* Rh thermal ALD on Rh(111) with RhH(CO)₄ as the precursor and O₂ as the co-reactant, doses: 10 Pa for 2 s then 100 Pa for 10 s, with 5 s purges: a mean-field microkinetic model on r²SCAN+rVV10//rev-vdW-DF2 (worse than guessing on published processes) (remark: this model missed its lab check; the model has no sink for the precursor's carbon, so any that stays limits growth; the slab's lower magnetic state isn't used; unlimited, CVD-like growth from an endless supply of gas) net growth per cycle (GPC) of Rh at 200 °C 640 atoms/nm², net growth per cycle (GPC) of Rh at 300 °C 73000 atoms/nm², net growth per cycle (GPC) of Rh at 400 °C 140000 atoms/nm²